Calculations on ZrN (R-3m, #166) with r²SCAN yield a bulk resistivity at room temperature of 31.6 micro-ohm cm. Measurements on ZrN (cubic (A1), Fm-3m) find a resistivity of 13.6 μΩ cm.

With GGA-PBEsol, we obtain for RuRh3Be16Al4 (P-43m, #215) a bulk resistivity at room temperature of 17.1 micro-ohm cm.

With r²SCAN, we obtain for CaY4PtAu9 (I4mm) a bulk resistivity at room temperature of 15.5 micro-ohm cm.

With GGA-PBEsol, we obtain for CsTi4Ge4Te4 (Cmmm, #65) a bulk resistivity at room temperature of 26.0 micro-ohm cm.

With r²SCAN, we obtain for LuTi2B4C (R-3m, #166) a bulk resistivity at room temperature of 9.8 micro-ohm cm.

With r²SCAN, we obtain for LiGa2 (P63/mmc) a bulk resistivity at room temperature of 17.5 micro-ohm cm.

Calculations on Ru3OsSi4 (Im-3m, #229) with r²SCAN yield a bulk resistivity at room temperature of 4.3 micro-ohm cm.

Calculations on Hf2CH2 (P-3m1, #164) with r²SCAN yield a bulk resistivity at room temperature of 7.3 micro-ohm cm.

With r²SCAN, we obtain for Th3P4-type La3S4 a bulk resistivity at room temperature of 359.6 micro-ohm cm. Experiment gives it a resistivity of 350 μΩ cm (cubic, 300 K).

Calculations on Mg3B4O (R-3m, #166) with r²SCAN yield a bulk resistivity at room temperature of 16.6 micro-ohm cm.

Calculations on Ti4SiC2O (P63/mmc) with r²SCAN yield a bulk resistivity at room temperature of 63.2 micro-ohm cm.

Calculations on Ni3GaTe2 (P6_3/mmc, #194) with GGA-PBEsol yield a bulk resistivity at room temperature of 22.6 micro-ohm cm.